Crystal & Space group & Case & Functional & Mean in-plane stress, positive in tension [GPa] \\
\hline
NbZr3O8 & P-4m2, tetragonal & -3% biaxial strain in the (001) plane & PBEsol & -18.93 \\
bismuth antimonate & P21/c, monoclinic & -4.5% biaxial strain in the (001) plane & PBEsol & -3.096 \\